{"compound": "Ta3ZrW2", "space_group": "P4/mmm", "system": "+2% uniaxial strain along [001]", "method": "DFT-PBEsol", "density of states within about 0.2 eV of the Fermi level [states/eV per atom]": 0.960, "energy relative to the unstrained cell [meV/atom]": 4.273, "uniaxial stress, positive in tension [GPa]": 3.969}
{"compound": "tetragonal BaCrNiAs2", "space_group": "I-4m2, tetragonal", "method": "vdW-DF-cx", "density of states within about 0.2 eV of the Fermi level [states/eV per atom]": 0.526, "spin polarisation near the Fermi level [%]": 78.21, "largest spin moment on one atom [μB]": 2.375}
{"compound": "trigonal MgIr2Sn2", "space_group": "P-3m1, trigonal", "system": "under biaxial strain of +1.5% in the (11-20) plane", "method": "DFT-PBEsol", "density of states within about 0.2 eV of the Fermi level [states/eV per atom]": 0.400, "energy relative to the unstrained cell [meV/atom]": 5.921, "mean in-plane stress, positive in tension [GPa]": 3.340}
{"compound": "rhombohedral silver gallium telluride", "space_group": "R-3m, rhombohedral", "system": "in the unit cell of InGaTe2", "method": "DFT-r2SCAN", "density of states within about 0.2 eV of the Fermi level [states/eV per atom]": 0.571, "mean Fermi velocity [10⁵ m/s]": 5.488, "Drude plasma energy (mean over directions) [eV]": 4.423, "Drude plasma energy (in the basal plane) [eV]": 4.446, "Drude plasma energy (along c) [eV]": 4.377, "resistivity times mean free path, ρλ (mean over directions) [10⁻¹⁶ Ω m²]": 15.33}
{"compound": "α-arsenic", "system": "-2% axial strain in the [11-20] direction", "method": "GAM", "density of states within about 0.2 eV of the Fermi level [states/eV per atom]": 0.095}
{"compound": "orthorhombic MoCu", "space_group": "Pmma, orthorhombic", "system": "in the unit cell of MoPt", "method": "LDA (VWN)", "density of states within about 0.2 eV of the Fermi level [states/eV per atom]": 0.817, "mean Fermi velocity [10⁵ m/s]": 3.709}
{"compound": "TaW4Mo", "space_group": "Cmm2", "method": "SCAN", "density of states within about 0.2 eV of the Fermi level [states/eV per atom]": 0.398}
{"compound": "cubic Ca2PdRh", "space_group": "Fm-3m, cubic", "system": "in the unit cell of Ca2PdAu", "method": "DFT-HSE06", "density of states within about 0.2 eV of the Fermi level [states/eV per atom]": 0.314}
{"compound": "tetragonal ZrPtPdZn", "space_group": "I-4m2, tetragonal", "method": "DFT (LDA)", "density of states within about 0.2 eV of the Fermi level [states/eV per atom]": 0.467, "mean Fermi velocity [10⁵ m/s]": 2.489}
{"compound": "tetragonal Ge4AsP3", "space_group": "I4mm, tetragonal", "system": "under 3 GPa", "method": "HSEsol", "density of states within about 0.2 eV of the Fermi level [states/eV per atom]": 0.201}
{"compound": "cubic NbVW2", "space_group": "F-43m, cubic", "method": "HSEsol", "density of states within about 0.2 eV of the Fermi level [states/eV per atom]": 0.691, "mean Fermi velocity [10⁵ m/s]": 6.747, "shear modulus (Hill average) [GPa]": 48.35, "Young's modulus (Hill average) [GPa]": 136.9, "elastic constant C11 [GPa]": 415.9, "elastic constant C12 [GPa]": 200.2}
{"compound": "tetragonal LuPt2Si2", "space_group": "I4/mmm, tetragonal", "method": "BLYP", "density of states within about 0.2 eV of the Fermi level [states/eV per atom]": 0.566}